First-principles data

amorphous InGaZnO₄ with a low mass density of 5.24 g cm⁻³, O atom (bonded to 1 In and 2 Ga at 1.81 to 2.10 Å), defect-free, quenched sample 7
functional: LAK on r²SCAN geometries
remark: such values missed their lab check; a learned potential made the glass
nuclear quadrupole coupling constant C_Q of ¹⁷O: 4.11 MHz